DFT results

amorphous InGaZnO4 of low density (4.75 g/cm³), In atom (with a share of the trapped electrons; neighbours O at 2.07, 2.30 and 2.31 Å; nearest metal In at 2.80 Å; 1.41 Å from the defect) at an O vacancy holding one H (charge -1; as H on metal; the missing O was bonded to 2 In and 1 Zn; nearest metals In at 1.4 Å, In at 2.4 Å, Zn at 2.6 Å, Ga at 3.1 Å and In at 3.7 Å) / HSE06 on r2SCAN geometries (remark: such values missed their lab check, which had only other elements; a learned potential made the glass; metals trap two of the electrons, and in HSE06 such forms are almost never as stable as charge +1) / ¹¹⁵In quadrupolar coupling constant C_Q -429 MHz / η (EFG) 0.15